DFT results

formula & symmetry & system & theory & remark & surface energy [J/m2] \\
\hline
orthorhombic ZrPtGe$_2$(010) & Pmn2$_1$ & film thickness 6.2 Å & DFT (PBE) & doubtful: it includes the strain energy of another functional's geometry & 1.09 \\